Formula, Symmetry, System, Method, Remark, Result
In on Ta's site in amorphous TaC, -, mean over sites, RPBE on r2SCAN geometries, not checked against measurements; a learned potential made the glass, energy of substitution with In and Ta chemical potentials taken from the bulk elements 3.51 eV
cubic Sc2O3, Ia-3, "calcium diffusing interstitially, path: the lowest for long-range travel, charge +2", r2SCAN, not checked against measurements, "lowest principal value of the elastic dipole difference, saddle point minus orientation-averaged ground state (positive = expansive) -4.4 eV; middle eigenvalue of ΔP = P_saddle − ⟨P_ground state⟩, with ⟨ ⟩ the average over orientations (positive for lattice expansion) 6.7 eV; largest principal value of the saddle-point elastic dipole tensor relative to the orientationally averaged ground-state dipole tensor (positive for lattice expansion) 16.7 eV"
a-InZnO (In:Zn = 2:1), -, "O atom (bonded to 4 In at 2.12 to 2.34 Å), non-defective cell, melt-quench realization 6", LAK on r2SCAN geometries, such values missed their lab check; a learned potential made the glass, ¹⁷O C_Q -1.95 MHz
hexagonal La2O3, -, "lanthanum-site cobalt, overall spin moment 6 μB when the defect charge is +2, 5 μB when it is +1", HSE06, the same atoms are lower as another defect; the spin is unsure; the host itself traps this carrier about as well, (+1/+2) charge transition level above the VBM 0.61 eV; (+1/+2) charge transition level below the CBM 4.63 eV
zinc-blende GaAs, F-43m, "Sn on Ga's site next to a vacancy of As, charge +1, spin 1/2, about Cs symmetry, nucleus: Ga with 4 As at 2.45 to 2.47 Å, 4.15 Å from the atom with the most spin", PBEsol on HSE06 geometries, this charge is never the stable one, atomic spin population (Voronoi partitioning) 0.026 electrons
"slab model of the monoclinic HfO2 (111) surface (P21/c, free-standing, 6 cation layers)", -, "bare, 1 Ti_Hf per 49 Å² cell, dopants in the second cation layer", one-shot HSE06 on r2SCAN+rVV10 orbitals and geometries, the same calculation in r2SCAN+rVV10 missed its lab check, segregation energy relative to the slab center (negative = favorable) -0.146 eV per Ti
vapor-phase conversion of RhCl(PF3) into RhH(CH3O)Cl(PF3) via CH3OH oxidative addition, -, -, PBE0-D3(BJ)//ωB97X-D3(BJ), the same calculation in ωB97M-V missed its lab check on activation energies, "enthalpy of activation at 298 K (singlet pathway, from separated reactants) 14.5 kJ mol⁻¹"
a 5-atom Pd cluster on monolayer 1T-HfS2, -, "lowest form found, unreacted with the surface", r2SCAN+rVV10, this method missed its lab check; rests on an intact structure that is metastable against reacting with the surface, reaction energy for dissociation into adsorbed fragments of 3 and 2 atoms 0.00 eV